{"compound": "NiAgIn4", "space_group": "P4/mmm", "system": "at 6 GPa", "method": "r²SCAN-L", "density of states within about 0.2 eV of the Fermi level [states/eV per atom]": 0.356}
{"compound": "cubic Ca2Pb", "space_group": "Fm-3m, no. 225", "method": "M08-SO", "theoretical band gap [eV]": 2.67, "experimental value": "Ca2Pb (Pnma): band gap = 0.45 eV (approximate)"}
{"compound": "tetragonal Al2Cr3Mn", "space_group": "P4mm, no. 99", "system": "lattice fixed to that of Cr3MnGa2", "method": "r²SCAN+SOC", "theoretical band gap [eV]": 0.00}
{"compound": "Cs2ThBr6", "space_group": "P-3m1", "method": "r²SCAN+D4", "remark": "doubtful", "hole mass (harmonic mean over directions) [m_e]": 1.553}
{"compound": "orthorhombic Au6HgPt3Zn2", "space_group": "Cmm2, no. 35", "method": "PBEsol", "density of states within about 0.4 eV of the Fermi level [states/eV per atom]": 0.310, "shear modulus (Hill average) [GPa]": 34.98, "Young's modulus (Hill average) [GPa]": 98.34, "highest zone-centre vibration of the computed cell [cm⁻¹]": 181.2, "energy of mixing from PtAu2Zn and PtAu2Hg in the P4mm structure [meV/atom]": 17.18, "Poisson's ratio (Hill average)": 0.406}
{"compound": "tetragonal Al5IrTi", "space_group": "P4/mmm, no. 123", "method": "SCAN", "energy of formation [eV/atom]": -0.65}
{"compound": "tetragonal HfTe", "space_group": "I4_1md, no. 109", "method": "r²SCAN", "lattice constant a [Å]": 3.789, "lattice constant c [Å]": 13.10, "density [g/cm³]": 10.81, "mean distance to the nearest neighbour [Å]": 2.891, "mean distance from Te to its 6 nearest neighbours [Å]": 2.892}
{"compound": "tetragonal CoHfMnTi", "space_group": "P4mm, no. 99", "method": "HSE03", "remark": "without LO-TO splitting", "top optical phonon [cm-1]": 332}
{"compound": "orthorhombic ordered Ga0.625Al0.375Sb0.5As0.5", "space_group": "Amm2, no. 38", "system": "under uniaxial strain of +3% in the [100] direction", "method": "SCAN", "theoretical smallest direct gap [eV]": 0.256}
{"compound": "Cd2GeSiP4", "space_group": "I-4", "system": "at 3 GPa", "method": "MGGAC", "theoretical smallest direct gap [eV]": 1.924}
{"compound": "Sc2HfCu", "space_group": "P4/mmm", "system": "+1% uniaxial strain along [001], other dimensions held", "method": "PBEsol", "lowest optical phonon at the zone centre (negative if imaginary) [cm⁻¹]": 104.0}
{"compound": "Ca2Sb2O7", "space_group": "C2/m", "method": "r²SCAN+D3(BJ)", "static permittivity": 9.3}
{"compound": "wolframite-type GaTaO4", "space_group": "P2/c", "system": "+0.5% uniaxial strain along [100]", "method": "PBEsol", "lowest optical phonon at the zone centre (negative if imaginary) [cm⁻¹]": 113.3, "mean electronic relative permittivity": 5.078, "long-wavelength refractive index (mean over directions)": 2.253}
{"compound": "rhombohedral CaMgTe2", "space_group": "R-3m, no. 166", "system": "(0001) biaxial strain, ε = -3.6%", "method": "PBEsol", "theoretical band gap [eV]": 1.18}
{"compound": "orthorhombic AlBGaInSb4", "space_group": "P222, no. 16", "method": "PBEsol", "longitudinal speed of sound in a polycrystal [km/s]": 4.251, "transverse speed of sound in a polycrystal [km/s]": 2.376, "elastic Debye temperature [K]": 262.2}
{"compound": "tetragonal ordered In0.2Al0.8Sb", "space_group": "I-4m2, no. 119", "system": "(001) biaxial strain, ε = -2.4%", "method": "r²SCAN+D3(BJ)-ATM", "energy relative to the unstrained cell [meV/atom]": 9.529, "mean in-plane stress, positive in tension [GPa]": -2.168}
{"compound": "hexagonal CaCuP", "space_group": "P6_3/mmc, no. 194", "method": "r²SCAN", "energy of formation [eV/atom]": -0.99}
{"compound": "HfZrPtS6", "space_group": "P3m1", "method": "r²SCAN+D3(BJ)", "energy of formation [eV/atom]": -1.43}
{"compound": "cubic PPdZn", "space_group": "F-43m, no. 216", "method": "HSE06", "volume [Å³/atom]": 15.8}
{"compound": "tetragonal ordered Mg0.25Zn0.75Te", "space_group": "P-42m, no. 111", "system": "lattice fixed to that of MnZn3Te4", "method": "PET-OMat-S (machine-learned potential)", "highest zone-centre vibration of the computed cell [cm⁻¹]": 273.7}
{"compound": "Sc3BiSbTe", "space_group": "C2/c", "method": "PET-OMat-S (machine-learned potential)", "transverse speed of sound in a polycrystal [km/s]": 2.189, "elastic Debye temperature [K]": 244.5}
{"compound": "orthorhombic N4Nb2TaZr", "space_group": "Pmm2, no. 25", "method": "r²SCAN", "electron-phonon coupling constant λ": 0.436, "electrons' mean free path at 300 K [nm]": 4.971}
{"compound": "cubic ordered RbCl0.25Br0.75", "space_group": "Pm-3m, no. 221", "system": "under uniaxial strain of +1.2% in the [110] direction", "method": "PET-MAD-S 1.6+D3(BJ) (machine-learned potential)", "energy relative to the unstrained cell [meV/atom]": 0.267, "uniaxial stress, positive in tension [GPa]": 0.181}
{"compound": "tetragonal ordered Hf0.5Zr1.5Pd", "space_group": "P4mm, no. 99", "method": "SevenNet-0 (machine-learned potential)", "volume [Å³/atom]": 20.1}